Calculated properties

Task: estimate the HSE06 result for Ir on La's site in hexagonal La2O3 (P-3m1) (remark: this charge state isn't settled).
Answer: r_min(Ir–O), charge state q = -2 2.05 Å, off-centre displacement of the Ir atom at charge -2 1.28 Å, r_min(Ir–O), charge state q = -4 2.04 Å and off-centre displacement of the Ir atom at charge -4 1.34 Å